Calculated properties

PBEsol gives cobalt at a Σ7 (321)[-111] symmetrical tilt grain boundary in face-centered cubic rhodium (solute coverage 1.23 atoms/nm²) (remark: the same calculation in r2SCAN missed its lab check) an E_seg at the most stable site (reference: most stable site in bulk Rh, negative = bound) of -0.33 eV.